aqueous-phase [Cu(H2O)6]3+ (S = 1 state in an octahedral environment) was studied in ωB97M-V/SMD//B3LYP-D4 with no outer waters, where its Cu–OH₂ bond order (Wiberg) equals 0.26.